According to SevenNet-l3i5 (machine-learned potential), Al2Si2O7 (space group C2/m) has a shear modulus (Hill average) of 66.53 GPa, a Young's modulus (Hill average) of 178.3 GPa, a Poisson's ratio (Hill average) of 0.340, a longitudinal speed of sound in a polycrystal of 9.069 km/s, a transverse speed of sound in a polycrystal of 4.464 km/s and an elastic Debye temperature of 691.6 K.

According to SevenNet-0 (machine-learned potential), Ti2GeN (space group No. 166) has a shear modulus (Hill average) of 49.33 GPa, a Young's modulus (Hill average) of 134.1 GPa, an elastic constant C11 of 220.7 GPa, an elastic constant C12 of 104.3 GPa, an elastic constant C13 of 134.0 GPa and an elastic constant C33 of 257.6 GPa.

At the PET-OMAD-S (machine-learned potential) level, Sc2ZnSb (space group Amm2) shows a shear modulus (Hill average) of 39.29 GPa, a Young's modulus (Hill average) of 100.5 GPa, a Poisson's ratio (Hill average) of 0.278, a longitudinal speed of sound in a polycrystal of 4.816 km/s, a transverse speed of sound in a polycrystal of 2.670 km/s and an elastic Debye temperature of 321.6 K.

At the PBEsol level, Ti2SiO6 (space group No. 5) shows a shear modulus (Hill average) of 16.85 GPa, a Young's modulus (Hill average) of 39.29 GPa, a highest zone-centre vibration of the computed cell of 1049 cm⁻¹, an energy of mixing from SiO2 and TiO2 in the P3221 structure of 4.556 meV/atom, a Poisson's ratio (Hill average) of 0.166 and a longitudinal speed of sound in a polycrystal of 4.278 km/s.

According to SevenNet-0 (machine-learned potential), CoNi2Cu3Zn3Al3 (space group No. 35) has a shear modulus (Hill average) of 25.28 GPa, a Young's modulus (Hill average) of 70.86 GPa, a highest zone-centre vibration of the computed cell of 314.3 cm⁻¹, an energy of mixing from NiCuZnAl and CoCuZnAl in the P4mm structure of 3.558 meV/atom, a Poisson's ratio (Hill average) of 0.402 and a longitudinal speed of sound in a polycrystal of 4.675 km/s.

At the BEEF-vdW level, BaZrV2O8 (space group No. 164) shows a shear modulus (Hill average) of 28.55 GPa, a Young's modulus (Hill average) of 74.25 GPa, an elastic constant C11 of 122.3 GPa, an elastic constant C12 of 59.73 GPa and an elastic constant C13 of 32.40 GPa.

According to MACE-MPA-0 (machine-learned potential), KO3 (potassium ozonide) (space group No. 4) (remark: doubtful: it relaxed to a cell whose proportions differ from the given one's by over 8%) has a shear modulus (Hill average) of 5.66 GPa, a Young's modulus (Hill average) of 15.20 GPa, a Poisson's ratio (Hill average) of 0.342, a longitudinal speed of sound in a polycrystal of 3.467 km/s, a transverse speed of sound in a polycrystal of 1.698 km/s and an elastic Debye temperature of 215.0 K.

At the PET-OMat-S (machine-learned potential) level, HfMoC (space group No. 157) shows a shear modulus (Hill average) of 95.15 GPa, a Young's modulus (Hill average) of 250.0 GPa, an elastic constant C11 of 344.4 GPa, an elastic constant C12 of 147.0 GPa, an elastic constant C13 of 172.8 GPa and an elastic constant C33 of 342.2 GPa.

According to PBEsol, ZnIn6SnN8 (space group P-42m) has a shear modulus (Hill average) of 54.01 GPa, a Young's modulus (Hill average) of 143.2 GPa, an elastic constant C11 of 178.6 GPa, an elastic constant C12 of 118.3 GPa, an elastic constant C13 of 116.5 GPa and an elastic constant C33 of 170.0 GPa.

At the LDA level, ordered AlAs0.25Sb0.75 (space group No. 25) shows a shear modulus (Hill average) of 34.43 GPa, a Young's modulus (Hill average) of 86.74 GPa, a Poisson's ratio (Hill average) of 0.260, a Vickers hardness (empirical estimate) of 5.200 GPa and a longitudinal speed of sound in a polycrystal of 4.994 km/s.

At the PBEsol level, KNa5O2S (space group No. 8) shows a shear modulus (Hill average) of 13.07 GPa, a Young's modulus (Hill average) of 33.61 GPa, a highest zone-centre vibration of the computed cell of 386.6 cm⁻¹, an energy of mixing from K6O2S and Na6O2S in the P-31m structure of -3.301 meV/atom, a Poisson's ratio (Hill average) of 0.286 and a longitudinal speed of sound in a polycrystal of 4.815 km/s.

According to MACE-MPA-0 (machine-learned potential), ordered ZrCuGa0.5Al0.5 (space group No. 187) has a shear modulus (Hill average) of 65.91 GPa, a Young's modulus (Hill average) of 164.0 GPa, an elastic constant C11 of 233.1 GPa, an elastic constant C12 of 70.16 GPa, an elastic constant C13 of 67.18 GPa and an elastic constant C33 of 127.5 GPa.

At the PET-OMat-S (machine-learned potential) level, Ti5Ir (space group No. 123) shows a shear modulus (Hill average) of 51.87 GPa, a Young's modulus (Hill average) of 136.6 GPa, an elastic constant C11 of 197.7 GPa, an elastic constant C12 of 81.90 GPa, an elastic constant C13 of 103.9 GPa and an elastic constant C33 of 145.3 GPa.

At the PET-OMAD-S (machine-learned potential) level, CaSO4 (anhydrous calcium sulfate) (space group No. 141) shows a shear modulus (Hill average) of 33.07 GPa, a Young's modulus (Hill average) of 86.58 GPa, an elastic constant C11 of 135.8 GPa, an elastic constant C12 of 14.69 GPa, an elastic constant C13 of 49.57 GPa and an elastic constant C33 of 215.6 GPa. Experiment gives CaSO4 (anhydrite, Cmcm) a shear modulus of 29.1 GPa (isotropic polycrystalline average) and a Young's modulus of 79 GPa.

According to MACE-MPA-0 (machine-learned potential), In2Al4P3As3 (space group P3m1) has a shear modulus (Hill average) of 31.10 GPa, a Young's modulus (Hill average) of 81.97 GPa, an elastic constant C11 of 130.2 GPa, an elastic constant C12 of 56.11 GPa, an elastic constant C13 of 42.31 GPa and an elastic constant C33 of 133.7 GPa.

According to PET-OMat-S (machine-learned potential), Nb3Mo2Co (space group No. 123) has a shear modulus (Hill average) of 59.14 GPa, a Young's modulus (Hill average) of 161.5 GPa, an elastic constant C11 of 312.3 GPa, an elastic constant C12 of 149.9 GPa, an elastic constant C13 of 134.8 GPa and an elastic constant C33 of 331.8 GPa.

At the SevenNet-0+D3(BJ) (machine-learned potential) level, KAuF6 (potassium hexafluoroaurate(V)) (space group No. 148) shows a shear modulus (Hill average) of 8.10 GPa, a Young's modulus (Hill average) of 21.14 GPa, an elastic constant C11 of 37.30 GPa, an elastic constant C12 of 16.64 GPa, an elastic constant C13 of 9.78 GPa and an elastic constant C33 of 23.07 GPa.

According to MACE-MPA-0 (machine-learned potential), Nb4V2Mo3 (space group No. 164) has a shear modulus (Hill average) of 50.21 GPa, a Young's modulus (Hill average) of 139.8 GPa, an elastic constant C11 of 282.6 GPa, an elastic constant C12 of 171.3 GPa, an elastic constant C13 of 195.1 GPa and an elastic constant C33 of 259.4 GPa.

At the PET-MAD-S 1.6 (machine-learned potential) level, TiPtSi (space group No. 189) shows a shear modulus (Hill average) of 75.07 GPa, a Young's modulus (Hill average) of 198.2 GPa, an energy relative to the F-43m structure of 24.73 meV/atom, a Poisson's ratio (Hill average) of 0.320, a longitudinal speed of sound in a polycrystal of 5.302 km/s and a transverse speed of sound in a polycrystal of 2.728 km/s.

At the SevenNet-0 (machine-learned potential) level, NaRhS2 (space group No. 164) shows a shear modulus (Hill average) of 22.08 GPa, a Young's modulus (Hill average) of 59.44 GPa, an elastic constant C11 of 108.3 GPa, an elastic constant C12 of 60.72 GPa, an elastic constant C13 of 38.65 GPa and an elastic constant C33 of 92.91 GPa.

At the PET-MAD-S 1.6 (machine-learned potential) level, Hf2ZrWN4 (space group Pmm2) shows a shear modulus (Hill average) of 181.9 GPa, a Young's modulus (Hill average) of 439.4 GPa, a Poisson's ratio (Hill average) of 0.208, a longitudinal speed of sound in a polycrystal of 6.204 km/s, a transverse speed of sound in a polycrystal of 3.768 km/s and an elastic Debye temperature of 554.9 K.

At the MACE-MPA-0 (machine-learned potential) level, ordered YGa1.5Al1.5 (space group No. 47) shows a shear modulus (Hill average) of 49.38 GPa, a Young's modulus (Hill average) of 118.5 GPa, a Poisson's ratio (Hill average) of 0.200, a longitudinal speed of sound in a polycrystal of 5.128 km/s, a transverse speed of sound in a polycrystal of 3.141 km/s and an elastic Debye temperature of 384.2 K.

According to PET-OMAD-S (machine-learned potential), ordered Mg0.5Zn0.5Se0.75Te0.25 (space group No. 6) has a shear modulus (Hill average) of 17.28 GPa, a Young's modulus (Hill average) of 46.37 GPa, a Poisson's ratio (Hill average) of 0.342, a longitudinal speed of sound in a polycrystal of 4.045 km/s, a transverse speed of sound in a polycrystal of 1.984 km/s and an elastic Debye temperature of 224.8 K.

At the PBEsol level, Mg3BN3 (space group P4/mmm) shows a shear modulus (Hill average) of 51.74 GPa, a Young's modulus (Hill average) of 135.8 GPa, an elastic constant C11 of 281.7 GPa, an elastic constant C12 of 23.37 GPa and an elastic constant C13 of 51.79 GPa.